Ca3PbSe4 [No. 65] by r2SCAN -> r2SCAN-calculated gap in the absence of spin-orbit effects 2.52 eV
CuGaAl2 [Cmcm] by r2SCAN -> heat of formation -0.03 eV per atom